First-principles data

platinum silicide (PtSi<sub>2</sub>) [Pnnm, no. 58], (110) surface plane, 12.3 Å thick film | LDA | work function Φ 4.73 eV
AlB2-type vanadium diboride, Al replacing vanadium, on 1 of 8 sublattice sites | HSE06 | density of electronic states g(E) within roughly 0.4 eV on either side of the Fermi level 0.263 states/eV per atom
CaRu<sub>2</sub>S<sub>5</sub>O [Cm, no. 8] | PBEsol | volume per atom 16.0 Å^3/atom
Sc2Pd2Sn [R-3m], (0001) surface, 4.9 Å film | r2SCAN | density of electronic states g(E) within roughly 0.2 eV on either side of the Fermi level 0.804 states/eV per atom
MgTiIrAl [F-43m], Tl substituting for Al, 12.5% Tl | DD-RSH-CAM | calculated largest gap near E<sub>F</sub> 1.259 eV | calculated E<sub>LUMO</sub> − E<sub>HOMO</sub> 1.259 eV
zirconium tin sulfide (ZrSnS<sub>4</sub>) [C2/m, no. 12], neutral O interstitial defect, 36-atom supercell, referenced to the pure elements | MACE-MPA-0+D3(BJ) (machine-learned potential) | energy of formation -1.05 eV
platinum germanide (Pt<sub>3</sub>Ge<sub>2</sub>) [Cmcm, no. 63], Re replacing Pt (10-fold site), 5.56% Re-doped | PBEsol | density of electronic states g(E) within roughly 0.4 eV on either side of the Fermi level 0.431 states/eV per atom
Ti7Rh [Immm], (100) surface, 4.6 Å film | vdW-DF3-opt2 | calculated band gap 0.00 eV